Li2SrGeS4 (No. 121), substitutional Cl on the S site (Cl_{S}), +0.8% equibiaxial strain parallel to (001), Cl doping level 25% by r2SCAN meta-GGA (remark: doubtful: it relaxed to a cell whose proportions differ from the given one's by over 8%) => net spin magnetisation per cell 1 Bohr magnetons, max. atomic spin moment ms 0.194 Bohr magnetons
(11-20) SnSi2Ge3 surface (No. 156), H-terminated 4.1 Å slab by DFT (PBEsol) (remark: doubtful: it includes the strain energy of another functional's geometry) => surface energy referenced to the bulk and molecular H2 0.212 J/m2